## Sc3TiN4 in #65, C_{N} center (next to 5 Sc and 1 Ti), 1 out of 16
GGA-PBEsol results
N(E) within ~0.4 eV of EF: 0.159 states/eV per atom

## Sc10As3Se3 in #157
LDA results
N(E) within ~0.4 eV of EF: 0.735 states/eV per atom

## Si7C3 in #119
GGA-PBEsol results
N(E) within ~0.4 eV of EF: 0.215 states/eV per atom

## CoPt3Se8 in #166, Pd_{Pt} center, doped with 8.33% palladium
HSE results
N(E) within ~0.4 eV of EF: 0.240 states/eV per atom

## Sc4Rh3Cu in #123
HSE results
N(E) within ~0.4 eV of EF: 0.337 states/eV per atom

## Hf3Co4Ge4 in C2/m
r²SCAN results
N(E) within ~0.4 eV of EF: 0.626 states/eV per atom

## PdNi5Se8 in I-4m2, neutral Pd-on-Ni antisite (6-fold site), 28-atom cell
MGGAC results
N(E) within ~0.4 eV of EF: 0.561 states/eV per atom

## CaNi3 in R-3m
SOGGA11 results
N(E) within ~0.4 eV of EF: 1.190 states/eV per atom
spin polarization near EF: -20.76 %
largest single-site spin moment (m_max): 0.307 μB

## Mg6La2Si3 in P31m
GAM results
N(E) within ~0.4 eV of EF: 0.337 states/eV per atom

## Sr2TiGaO6 in #225, neutral O_{i} center, 30-atom simulation cell
HSE12s results
remark: doubtful: the average over energy may be far from the value at the Fermi level itself, and can even change the other way
N(E) within ~0.4 eV of EF: 0.271 states/eV per atom

## WMo2Ga in #131
LAK results
N(E) within ~0.4 eV of EF: 0.395 states/eV per atom

## Ca3MgIn12 in #123, neutral He_{i} center, 32-atom simulation cell
optPBE-vdW results
N(E) within ~0.4 eV of EF: 0.461 states/eV per atom

## K2NbSnO6 in #225, Pb_{Sn} center, 1 out of 4
GGA-PBEsol results
N(E) within ~0.4 eV of EF: 0.517 states/eV per atom

## Y6Co3Pd2AuC3 in #12
r²SCAN results
N(E) within ~0.4 eV of EF: 0.457 states/eV per atom
energy of mixing ΔE_mix (reference states: Y2CoPdC and Y2CoAuC, both in space group P4/mmm): -1.355 meV/atom

## Y3NiTe in #11
HSE results
N(E) within ~0.4 eV of EF: 0.640 states/eV per atom

## Nb3In in #223, Pb_{In} center, 1 out of 8
M06-SX results
N(E) within ~0.4 eV of EF: 0.897 states/eV per atom

## CrPd14Te in #123
r²SCAN results
N(E) within ~0.4 eV of EF: 1.174 states/eV per atom
spin polarization near EF: 22.14 %
largest single-site spin moment (m_max): 3.516 μB

## YSc2Cu in Cmcm, neutral Cu-on-Sc antisite, 32-atom cell
vdW-DF2 results
N(E) within ~0.4 eV of EF: 1.221 states/eV per atom

## Zr5Pb3As in #193, neutral V_{Pb} center, 36-atom simulation cell
r²SCAN results
N(E) within ~0.4 eV of EF: 0.600 states/eV per atom

## Hf2NbCr2C5 in #160, neutral Hf_{Nb} center, 40-atom simulation cell
r²SCAN results
N(E) within ~0.4 eV of EF: 0.283 states/eV per atom
spin polarization near EF: 40.08 %
net spin magnetisation per cell: 15.32 μB
largest single-site spin moment (m_max): 2.127 μB

## TaWS2Se2 in #156, neutral V_{Se} center (next to 3 Ta), 24-atom simulation cell
r2SCAN+rVV10 results
N(E) within ~0.4 eV of EF: 0.189 states/eV per atom

## HfTaNb4N6 in #187
GGA-PBEsol results
N(E) within ~0.4 eV of EF: 0.241 states/eV per atom
GH: 203.9 GPa
VRH Young's modulus: 508.0 GPa
C11: 611.7 GPa
C12: 212.3 GPa
C13: 172.5 GPa

## Hf3Ru3Ge2Si in #189
LDA results
N(E) within ~0.4 eV of EF: 0.462 states/eV per atom

## YPt2Si in #62, Ge_{Si} center, 1 out of 8
optB88-vdW results
N(E) within ~0.4 eV of EF: 0.373 states/eV per atom